amorphous SiO₂ slab bearing 4.1 OH per square nanometer of surface, loss peak (mostly the antisymmetric deformation of CH3 bonded to N; the lower in wavenumber of 2 such) in the infrared difference spectrum (after less before, reacting groups only, field normal to the surface, 20 cm-1 line width) of the step O-H* + O-Hf(C5H5)(NMe2)2* → (O)2Hf(C5H5)(NMe2)* + HNMe2 (earlier: HfCp(NMe2)3 binds at O-H and loses NMe2 as HNMe2), 1.5 nm² per periodic cell by r2SCAN+rVV10 (remark: not checked against measurements; one small patch, and a learned potential made the glass; the product may have lower forms) -> infrared intensity lost (per cell, as that of one line of the same height) 5.1 km/mol
Si(110) slab with H atoms on the remaining surface sites, loss peak (mostly the Si-H stretch of SiH bonded to three Si) in the infrared difference spectrum (after less before, reacting groups only, field normal to the surface, 20 cm-1 line width) of the step GeH3* → GeH* + H2(g) (at two bonded surface atoms (Si-GeH3 and Si-H)), 1.3 nm² per periodic cell by r2SCAN+rVV10 (remark: not checked against measurements; this method's intensities are noisy on Si and Ge, and weak ones by twofold or more; the product may have lower forms) -> infrared intensity lost (per cell, as that of one line of the same height) 7.3 km/mol